DFT results

[hybrid DFT (HSE06)] MgAl4O7 (C2/c), neutral O vacancy defect (site 3 of 4), supercell size: 48 atoms: largest displacement of a host atom = 0.134 Å